First-principles data

a Ti₈C₅(0001)/WB₂(0001) junction was studied in r2SCAN+rVV10, where its work of separation per unit area equals 7.39 J/m^2, its shortest interatomic distance across the interface equals 2.35 Å and its contact potential difference Φ(film) − Φ(substrate) equals -1.62 eV.